Within HSE06-D3(BJ)//r2SCAN+rVV10, the etch step (*Si)3Si• + CHF3(g) → (*Si)3SiF + CHF2(g) (the dangling bond taking F from CHF3) on Si(111) covered by 1 ML F (one per top Si atom) (1.15 nm² slab cell) (remark: not checked against measurements) is found to have an energy of adsorption before the reaction step (negative if bound) of -0.17 eV, a net reaction energy including product desorption, relative to the separated reactants of -0.12 eV, a reaction energy from the separated reactants to the adsorbed products, before desorption of -0.23 eV and a desorption energy (E_des) of the gas-phase product of 0.11 eV.